compound & symmetry & theory & mean spacing of the layers [Å] \\
\hline
monoclinic Pt2Se6Sn & C2/m, monoclinic & PBE+D3(BJ) & 5.137 \\
monoclinic ordered MoS1.5Te0.5 & P2_1/m, monoclinic & PBE+D3(BJ) & 6.379 \\
HfSn2SSe5 & Cm & PBE+D3(BJ) & 6.029 \\
monoclinic AuI4Tl & P2_1/c, monoclinic & rev-vdW-DF2 & 5.967 \\
monoclinic HfSe2Te2Zr & Pm, monoclinic & PBE+D3(BJ) & 6.347 \\
Ge2SeTe & P21/m & rev-vdW-DF2 & 11.71 \\
monoclinic ordered ThSe0.5S2.5 & Pm, monoclinic & r²SCAN+D3(BJ) & 9.276 \\
monoclinic Al2GaInSe6 & Cm, monoclinic & PBE+D3(BJ) & 8.341 \\
monoclinic Bi3SbSeTe5 & Cm, monoclinic & PBE+D3(BJ) & 10.03 \\
monoclinic Bi3I3Pt4Tl2 & Cm, monoclinic & r²SCAN+D3(BJ) & 5.980 \\
TaNbS2Se2 & C2/m & PBE+D3(BJ) & 6.197 \\
HfTiGe2Te8 & Cm & rVV10 & 8.091 \\
monoclinic HfS4Sn & C2/m, monoclinic & PBE+D3(BJ) & 5.794 \\
SbGaSe2Te & Cm & PBE+D3(BJ) & 9.303 \\
monoclinic In3SSe2 & Cm, monoclinic & PBE+D3(BJ) & 8.235 \\
monoclinic Cl2P2TiZr & Pm, monoclinic & r²SCAN+D3(BJ) & 5.981 \\
monoclinic As2Se3 & C2/m, monoclinic & PBE+D3(BJ) & 6.565 \\
monoclinic SSeSn & P2_1/m, monoclinic & PBE+D3(BJ) & 5.916 \\
monoclinic CdH4MgO4 & C2/m, monoclinic & r²SCAN+D3(BJ) & 4.569 \\
SnPtSe4 & C2/m & rev-vdW-DF2 & 5.666 \\
monoclinic Pb4SSe2Te & Cm, monoclinic & rev-vdW-DF2 & 6.052 \\
monoclinic Cl2HfN2Zr & C2/m, monoclinic & PBE+D3(BJ) & 9.175 \\
monoclinic S8Sn2TiZr & P2, monoclinic & PBE+D3(BJ) & 5.741 \\
monoclinic MoReS2Se2 & C2/m, monoclinic & PBE+D3(BJ) & 6.203 \\
monoclinic O3Sn2Zn & P2_1/m, monoclinic & PBE+D3(BJ) & 4.574 \\
monoclinic PdS6Ta2 & C2/m, monoclinic & rev-vdW-DF2 & 5.830 \\
NbS2Cl2 & C2/m & PBE+D3(BJ) & 6.136 \\
monoclinic ordered MoTe1.5S0.5 & Cm, monoclinic & r²SCAN+rVV10 & 7.007 \\
monoclinic ordered Hf0.5Zr0.5Se2 & P2_1/m, monoclinic & PBE+D3(BJ) & 6.051 \\
NbWS2Se2 & Cm & PBE+D3(BJ) & 6.024 \\
monoclinic HfS3 & P2_1/m, monoclinic & PBE+D3(BJ) & 8.805 \\
monoclinic ordered Sn0.5Ge0.5S2 & P2/m, monoclinic & PBE+D3(BJ) & 5.766 \\